Computed values

AlCu<sub>2</sub>LaSi in P4/nmm
functional: r²SCAN
formation energy: -0.55 eV per atom

BaAmP<sub>2</sub>O<sub>8</sub> in C2/c
functional: r²SCAN
formation energy: -2.90 eV per atom